{"formula": "Ti3InAl2", "sg": "P4/mmm", "case": "substitutional molybdenum on the titanium site (Mo_Ti) (next to 8 Al and 4 Ti), 1 in 12", "xc": "DFT-LDA", "remark": "doubtful: it includes the strain energy of another functional's geometry", "substitutional energy [eV]": 0.48}
{"formula": "Ca2Ga2O5", "sg": "Ima2", "case": "substitutional hafnium on the gallium site (Hf_Ga) (4-fold site), 1 in 8", "xc": "DFT-LDA", "remark": "doubtful: it includes the strain energy of another functional's geometry", "substitutional energy [eV]": -1.78}